DFT results

[GLLB-SC] trigonal Zn5CdS6 (P3m1): calculated band gap Eg = 2.97 eV
[PBE] hexagonal ordered Ge1.5Si1.5N4 (P-6), biaxial ε∥ = -2.25%, (0001) plane: electron effective mass = 0.40 mₑ
[PET-OMat-S (machine-learned potential)] orthorhombic Co3Ir (Cmc2_1), biaxial ε∥ = +0.8%, (001) plane: energy difference ΔE with respect to the unstrained lattice = 1.601 meV atom⁻¹, direction-averaged in-plane stress σip (positive for tension) = 2.703 GPa
[PBE+D3(BJ)] CuAlO2 (P4/mmm): lowest ω_opt(Γ) (< 0 if imaginary) = -336.6 cm^-1
[PBE] rhombohedral CoMnNb2Sb2 (R3m), -1.5% [11-20] uniaxial strain: calculated band gap Eg = 0.25 eV
[PW91] hexagonal FeMgGe (P-62m) (remark: doubtful: it includes the strain energy of another functional's geometry): formation energy = -0.08 eV/atom
[PBEsol] cubic MnSe (Fm-3m), under an applied pressure of 3 GPa: net magnetic moment μ = 2.13 μB per atom
[PBEsol] GeSi2N4 (Cc): electron effective mass = 0.51 mₑ
[RPBE] KBiNb2O6 (P4/mmm), at 10 GPa: DOS within ~0.2 eV of EF = 0.400 states/eV per atom
[PBE] tetragonal ZnBa3P2O (P4/mmm): electron effective mass = 0.46 mₑ
[PBE] orthorhombic Mo2WSi6 (C222): volume = 13.6 Å³ per atom
[GW (G0W0 from PBE)] monoclinic ordered WS1.25Se0.75 (Pm), Pm configuration, 35% heteroatomic pairs: calculated minimum vertical band gap = 1.543 eV
[MACE-MPA-0 (machine-learned potential)] monoclinic Co2PdPt (C2/m): isotropic shear modulus μ (Hill approximation) = 92.76 GPa, polycrystalline Young's modulus (Hill) = 240.0 GPa, Hill-averaged Poisson ratio = 0.294, longitudinal sound velocity vl (polycrystalline) = 4.983 km/s, shear sound speed (polycrystalline) = 2.693 km/s, ΘD (elastic) = 374.8 K
[MACE-MPA-0 (machine-learned potential)] orthorhombic Sn2Cu3Ni3 (Pmm2): isotropic shear modulus μ (Hill approximation) = 47.14 GPa, polycrystalline Young's modulus (Hill) = 126.3 GPa, Hill-averaged Poisson ratio = 0.340, longitudinal sound velocity vl (polycrystalline) = 4.593 km/s, shear sound speed (polycrystalline) = 2.262 km/s, ΘD (elastic) = 316.7 K
[PBEsol] rhombohedral LaGaO3 (R-3c), -0.75% biaxial strain in the (0001) plane (remark: doubtful): direction-averaged hole mass mh (harmonic mean) = 1.281 mₑ
[PET-OMat-S (machine-learned potential)] orthorhombic Cu5AgSb2 (Amm2), biaxial ε∥ = -2%, (001) plane: energy difference ΔE with respect to the unstrained lattice = 3.338 meV atom⁻¹, direction-averaged in-plane stress σip (positive for tension) = -1.793 GPa
[PET-OMat-S (machine-learned potential)] monoclinic MnMgSeTe (Pm), [001] axis strained by +2%, remaining dimensions unchanged: energy difference ΔE with respect to the unstrained lattice = 2.612 meV atom⁻¹, uniaxial stress σ (positive in tension) = 1.795 GPa
[PET-OMat-S (machine-learned potential)] Pt6STe5 (Cm), +1.8% shear strain between [100] and [010]: energy difference ΔE with respect to the unstrained lattice = 0.712 meV atom⁻¹, shear stress τ = 0.566 GPa
[PBE] cubic AgAuMg2 (Fm-3m): volume = 18.4 Å³ per atom
[PBE] orthorhombic ordered Ta0.5Nb0.5N (Imm2): unit cell dimension a = 2.956 Å, lattice parameter b = 5.782 Å, lattice parameter c = 5.119 Å, ρ_calc = 11.46 g/cc, average nearest-neighbour interatomic distance = 2.235 Å
[PBEsol] orthorhombic ordered Ta0.5Nb0.5HfGe2 (Pmmm), keeping the TaHf2NbSi4 lattice: DOS within ~0.2 eV of EF = 0.425 states/eV per atom
[PET-OMAD-S (machine-learned potential)] trigonal NbRuN2 (P3m1), under an applied pressure of 9 GPa: volume = 11.8 Å³ per atom
[GLLB-SC] Sr2HfTiO6 (I4/m), +3.6% biaxial strain in the (001) plane: electron effective mass = 1.03 mₑ
[revTPSS] TiTaNbAl9 (Fmm2): DOS within ~0.4 eV of EF = 0.266 states/eV per atom